Computed values

Task: estimate the LC-ωPBE-D3(BJ)/SMD//B3LYP-D4 result for the hydrolysis of Si(OSiH3)2(NH2)-NHSiH3 (a SiON cluster model) at the Si-N bond by liquid water (model with 3 extra explicit waters, reacting associatively in pure water) (remark: this method missed its lab check; in ωB97M-V/SMD it lies below a neighboring minimum, so is no barrier from that side).
Answer: TS3 free energy vs. free reactants (Si-N bond rupture, 25 °C) 14.4 kJ/mol

Task: estimate the ωB97M-V/C-PCM//B3LYP-D4 result for the cleavage of the Si–N bond of the silicon nitride cluster model Si(NHSiH3)2(OH)-NHSiH3 by H2SO4 in aqueous solution (microsolvated by 3 additional H2O, c(preassociated etchant) = 1 mol/L, associative path) (remark: this method missed its lab check).
Answer: TS3 free energy vs. free reactants (Si-N bond rupture, 25 °C) 0.4 kJ/mol and Gibbs energy ΔG of the post-reactive complex relative to the reactants at infinite separation (25 °C) -58.4 kJ/mol

Q: What does ωB97M-V/C-PCM//B3LYP-D4 give for aqueous Si-Ge scission with HF2⁻ as the etching species (Si(GeH3)3-GeH3 cluster for SiGe) (explicit solvation by 3 further H2O, 1 mol dm⁻³ etchant, by an associative mechanism) (remark: this method missed its lab check; in ωB97M-V/SMD it lies below a neighboring minimum, so is no barrier from that side)?
A: The relative Gibbs energy of the third transition state (hydrogen transfer, 25 °C, separated reactants = 0) is 95.1 kJ/mol.

Q: What does r2SCAN-D4/SMD//B3LYP-D4 give for the aqueous cleavage of the Si-O bond of Si(OH)F2-OSiH3 (a cluster model of SiO2) by two HF (3 further explicit waters, etchant at 1 mol/L, its parts already together, associative path) (remark: this method missed its lab check; in ωB97M-V/SMD it lies below a neighboring minimum, so is no barrier from that side)?
A: The Gibbs free energy of TS3 (4 H transfers) relative to the separated reactants at 25 °C is 18.7 kJ/mol and the ΔG‡ of TS5 measured from the separated reactants (H-transfer step, 25 °C) is -6.7 kJ/mol.

Task: estimate the DLPNO-CCSD(T)/CBS//B3LYP-D4 plus ωB97M-V/SMD solvation result for the Si-C hydrolysis step in acidic wet etching of low-k OSG (modeled by the SiF3-CH3 cluster) with aqueous H3O⁺ (explicit solvation by 3 further H2O, 1 mol dm⁻³ etchant, by an associative mechanism) (remark: this method missed its lab check; in ωB97M-V/SMD it lies below a neighboring minimum, so is no barrier from that side; probably too high, as the hydronium must stay beside the bond).
Answer: TS3 free energy vs. free reactants (Si-O bond rupture, 25 °C) 101.3 kJ/mol

Task: estimate the ωB97M-V/SMD//B3LYP-D4 result for H3PO4-mediated Si–Ge bond scission in the SiGe model cluster Si(GeH3)(OH)2-GeH3 in water (explicit solvation by 3 further H2O, 1 mol dm⁻³ etchant, by an associative mechanism) (remark: this method missed its lab check; in ωB97M-V/SMD it lies below a neighboring minimum, so is no barrier from that side).
Answer: relative Gibbs energy of the third transition state (hydrogen transfer, 25 °C, separated reactants = 0) 54.2 kJ/mol

Task: estimate the ωB97M-V/C-PCM//B3LYP-D4 result for the silicon nitride wet-etch step in which aqueous HF with HCl breaks the Si-N bond of the model cluster Si(NH2)2(OH)-NHSiH3 (microsolvated by 3 additional H2O, c(preassociated etchant) = 1 mol/L, associative path) (remark: this method missed its lab check; in ωB97M-V/SMD it lies below a neighboring minimum, so is no barrier from that side).
Answer: relative Gibbs energy of the third transition state (hydrogen transfer, 25 °C, separated reactants = 0) -78.8 kJ/mol

Q: What does PBE0-D3(BJ)/SMD//B3LYP-D4 give for the breaking of the Si-N bond by OH⁻(aq) in SiN_x modeled as the cluster Si(NH2)2F-NH2 (explicit solvation by 3 further H2O, 1 mol dm⁻³ etchant, by an associative mechanism) (remark: this method missed its lab check; in ωB97M-V/SMD it lies below a neighboring minimum, so is no barrier from that side)?
A: The relative Gibbs energy of the third transition state (hydrogen transfer, 25 °C, separated reactants = 0) is -6.5 kJ/mol and the ΔG(TS4) vs. separated reactants (Si–N cleavage, 25 °C) is -4.2 kJ/mol.

Task: estimate the LC-ωPBE-D3(BJ)/SMD//B3LYP-D4 result for the rupture of the silicon–oxygen bond of SiF3–OB(OH)2, a molecular model of borosilicate glass, through H3O⁺-mediated acid hydrolysis in water (explicit solvation by 3 further H2O, 1 mol dm⁻³ etchant, by an associative mechanism) (remark: this method missed its lab check; in ωB97M-V/SMD it lies below a neighboring minimum, so is no barrier from that side; probably too high, as the hydronium must stay beside the bond).
Answer: relative Gibbs energy of the third transition state (hydrogen transfer, 25 °C, separated reactants = 0) 49.2 kJ/mol

Task: estimate the LC-ωPBE-D3(BJ)/SMD//B3LYP-D4 result for the aqueous cleavage of the Si-O bond of Si(OH)3-OSi(OH)3 (a cluster model of SiO2) by water (helped by acetic acid) (explicit solvation by 3 further H2O, 1 mol dm⁻³ etchant, by an associative mechanism) (remark: this method missed its lab check; in ωB97M-V/SMD it lies below a neighboring minimum, so is no barrier from that side).
Answer: TS3 free energy vs. free reactants (Si-O bond rupture, 25 °C) 72.9 kJ/mol

Q: What does LC-ωPBE-D3(BJ)/SMD//B3LYP-D4 give for the aqueous cleavage of the Si-O bond of Si(OH)F2-OSiH3 (a cluster model of SiO2) by acid hydrolysis with H3O⁺ (3 further explicit waters, etchant at 1 mol/L, associative path) (remark: this method missed its lab check; in ωB97M-V/SMD it lies below a neighboring minimum, so is no barrier from that side; probably too high, as the hydronium must stay beside the bond)?
A: The relative Gibbs energy of the third transition state (hydrogen transfer, 25 °C, separated reactants = 0) is 68.5 kJ/mol.

Q: What does LC-ωPBE-D3(BJ)/SMD//B3LYP-D4 give for the aqueous cleavage of the Si-N bond of Si(OH)3-NHSiH3 (a cluster model of silicon nitride) by F⁻ with NH4⁺ (3 further explicit waters, etchant at 1 mol/L, its parts already together, associative path) (remark: this method missed its lab check; in ωB97M-V/SMD it lies below a neighboring minimum, so is no barrier from that side)?
A: The Gibbs energy of the third activated complex (breaking of the Si-N bond and transfer of H) minus that of the separated reactants at 25 °C is 25.0 kJ/mol.